Simulation summary

PbMg2O4 (Fd-3m)
functional: DFT (r2SCAN)
STH binding energy: 0.28 eV
energy of the self-trapped hole level above the valence band maximum: 1.03 eV